DFT results

Al(N3)3 (R-3)
functional: r2SCAN
magnetic moment: 0.00 μB per atom

Mg3NiO4 (I4/mmm)
functional: PBEsol
magnetic moment: 0.00 μB per atom

PbWO3 (P1)
functional: r2SCAN+U
magnetic moment: 0.29 μB per atom

GeNbO (Cmcm)
functional: r2SCAN
magnetic moment: 0.00 μB per atom

VSi (P2_13)
functional: r2SCAN
magnetic moment: 0.00 μB per atom

ScW2N5 (P-3)
functional: r2SCAN
magnetic moment: 0.00 μB per atom

orthorhombic V2O5 (Pmmn)
functional: r2SCAN+rVV10
magnetic moment: 0.00 μB per atom

Ta3SiBi2 (P1)
functional: r2SCAN+rVV10
magnetic moment: 0.00 μB per atom